{"formula": "amorphous InGaZnO₄ (a-InGaZnO₄)", "case": "O atom (bonded to 1 In and 2 Ga; 3.13 Å from the defect) at an O vacancy (charge +2; the missing O was bonded to 2 Ga and 1 Zn; nearest metals Ga at 1.6 Å, Zn at 1.9 Å, Zn at 2.5 Å, Ga at 2.8 Å and Zn at 3.1 Å)", "xc": "LAK on r2SCAN geometries", "remark": "such values missed their lab check; a learned potential made the glass; includes a lasting rearrangement of the glass", "nuclear quadrupole coupling constant C_Q of ¹⁷O [MHz]": 5.09}